{"compound": "sphalerite (ZnS)", "system": "point defect Re_Zn, 25% Re substitution", "method": "PBEsol", "remark": "doubtful: the moment doesn't fit the electron count, so bands are partly filled on this k-mesh", "net spin magnetization integrated over the cell [Bohr magnetons]": 0.759, "largest local magnetic moment (spin contribution) [Bohr magnetons]": 0.321}
{"compound": "Na4BaAs2", "space_group": "R-3m", "system": "neutral As vacancy, 28-atom cell", "method": "r2SCAN+D3(BJ)", "net spin magnetization integrated over the cell [Bohr magnetons]": 1, "largest local magnetic moment (spin contribution) [Bohr magnetons]": 0.037}
{"compound": "4H-GeC", "system": "point defect V_Ge^{0} (site 2 of 2), supercell size: 32 atoms", "method": "PBEsol", "remark": "doubtful", "net spin magnetization integrated over the cell [Bohr magnetons]": 0.438, "largest local magnetic moment (spin contribution) [Bohr magnetons]": 0.241}
{"compound": "Al4N3P", "space_group": "Pm", "system": "neutral N vacancy (site 2 of 3), 32-atom cell", "method": "r2SCAN", "net spin magnetization integrated over the cell [Bohr magnetons]": 1, "largest local magnetic moment (spin contribution) [Bohr magnetons]": 0.079}
{"compound": "ZnCdMg2O4", "space_group": "No. 123", "system": "point defect V_Mg^{0} (site 2 of 2), supercell size: 32 atoms", "method": "r2SCAN+rVV10", "remark": "doubtful: the moment doesn't fit the electron count, so bands are partly filled on this k-mesh", "net spin magnetization integrated over the cell [Bohr magnetons]": 1.498, "largest local magnetic moment (spin contribution) [Bohr magnetons]": 0.147}
{"compound": "Bi3InSe6", "space_group": "Cm", "system": "Hf substituting for Bi (site 1 of 3), 1 in 9", "method": "HSE06+D3(BJ)", "remark": "doubtful", "net spin magnetization integrated over the cell [Bohr magnetons]": 0.500, "largest local magnetic moment (spin contribution) [Bohr magnetons]": 0.071}
{"compound": "FeSrO6I", "space_group": "No. 149", "system": "point defect Te_I, substitution level 1/6", "method": "r2SCAN", "remark": "not the ground state", "net spin magnetization integrated over the cell [Bohr magnetons]": 29, "largest local magnetic moment (spin contribution) [Bohr magnetons]": 4.052}
{"compound": "TaY3O7", "space_group": "No. 63", "system": "point defect Hf_Ta, substitution level 1/4", "method": "r2SCAN+rVV10", "remark": "doubtful", "net spin magnetization integrated over the cell [Bohr magnetons]": 0.389, "largest local magnetic moment (spin contribution) [Bohr magnetons]": 0.157}
{"compound": "2H β-GaSe", "system": "point defect Ir_Ga, substitution level 1/16", "method": "LDA", "net spin magnetization integrated over the cell [Bohr magnetons]": 0.000, "largest local magnetic moment (spin contribution) [Bohr magnetons]": 0.000}
{"compound": "ordered Rb0.8K0.2H", "space_group": "No. 166", "system": "point defect V_Rb^{0} (site 2 of 2), supercell size: 40 atoms", "method": "mBEEF", "net spin magnetization integrated over the cell [Bohr magnetons]": 0.998, "largest local magnetic moment (spin contribution) [Bohr magnetons]": 0.047}
{"compound": "NiCs2P2S6", "space_group": "No. 14", "system": "point defect Rb_Cs, substitution level 1/8", "method": "vdW-DF2", "net spin magnetization integrated over the cell [Bohr magnetons]": 8, "largest local magnetic moment (spin contribution) [Bohr magnetons]": 1.255}
{"compound": "Sc3IrO6", "space_group": "R-3", "system": "Ca substituting for Sc, 1 in 12", "method": "r2SCAN", "net spin magnetization integrated over the cell [Bohr magnetons]": 1, "largest local magnetic moment (spin contribution) [Bohr magnetons]": 0.387}
{"compound": "rock-salt PbSe", "space_group": "Fm-3m", "system": "Mo substituting for Pb, 1 in 16", "method": "DD-PBE0", "net spin magnetization integrated over the cell [Bohr magnetons]": 4, "largest local magnetic moment (spin contribution) [Bohr magnetons]": 2.209}
{"compound": "ZnO", "space_group": "No. 216", "system": "point defect Pd_Zn, substitution level 1/16", "method": "PBEsol+U", "net spin magnetization integrated over the cell [Bohr magnetons]": 2.031, "largest local magnetic moment (spin contribution) [Bohr magnetons]": 1.087}
{"compound": "Sc2In3Ga3N8", "space_group": "Cm", "system": "neutral Ga vacancy (site 3 of 3), 32-atom cell", "method": "r2SCAN", "remark": "doubtful: the cell, or its vacuum, may be too small for this result", "net spin magnetization integrated over the cell [Bohr magnetons]": 1, "largest local magnetic moment (spin contribution) [Bohr magnetons]": 0.571}
{"compound": "TiKPSe5", "space_group": "No. 2", "system": "point defect P_Se^{0} (site 4 of 4), supercell size: 32 atoms", "method": "TASK", "net spin magnetization integrated over the cell [Bohr magnetons]": 1, "largest local magnetic moment (spin contribution) [Bohr magnetons]": 0.347}
{"compound": "YNaP2O7", "space_group": "No. 4", "system": "point defect Zn_Na, substitution level 1/4", "method": "r2SCAN", "net spin magnetization integrated over the cell [Bohr magnetons]": 1, "largest local magnetic moment (spin contribution) [Bohr magnetons]": 0.419}
{"compound": "SnCdSiO5", "space_group": "No. 15", "system": "point defect Al_Si, substitution level 1/4", "method": "AM05", "net spin magnetization integrated over the cell [Bohr magnetons]": 0.996, "largest local magnetic moment (spin contribution) [Bohr magnetons]": 0.170}
{"compound": "ordered MoS1.5Se0.5", "space_group": "No. 160", "system": "point defect P_Se (site 1 of 2), substitution level 1/6", "method": "rVV10", "remark": "doubtful: it relaxed to a cell whose proportions differ from the given one's by over 8%", "net spin magnetization integrated over the cell [Bohr magnetons]": 0.243, "largest local magnetic moment (spin contribution) [Bohr magnetons]": 0.050}
{"compound": "Cs2GeAs2", "space_group": "No. 72", "system": "point defect Se_As, substitution level 1/12", "method": "r2SCAN", "net spin magnetization integrated over the cell [Bohr magnetons]": 1, "largest local magnetic moment (spin contribution) [Bohr magnetons]": 0.178}
{"compound": "glaserite-type V2ScK3O8", "system": "point defect v_O^{0} (2-fold site), supercell size: 42 atoms", "method": "AM05", "net spin magnetization integrated over the cell [Bohr magnetons]": 2, "largest local magnetic moment (spin contribution) [Bohr magnetons]": 1.615}
{"compound": "YSrF5", "space_group": "No. 15", "system": "point defect Cd_Y, substitution level 1/4", "method": "PBEsol", "net spin magnetization integrated over the cell [Bohr magnetons]": 1, "largest local magnetic moment (spin contribution) [Bohr magnetons]": 0.164}
{"compound": "M'-TaGdO4", "system": "point defect Ti_Ta, 25% Ti substitution", "method": "GAM", "net spin magnetization integrated over the cell [Bohr magnetons]": 27, "largest local magnetic moment (spin contribution) [Bohr magnetons]": 6.765}
{"compound": "delafossite InCuO2", "space_group": "No. 166", "system": "point defect Pd_Cu, substitution level 1/7", "method": "r2SCAN", "net spin magnetization integrated over the cell [Bohr magnetons]": 1, "largest local magnetic moment (spin contribution) [Bohr magnetons]": 0.538}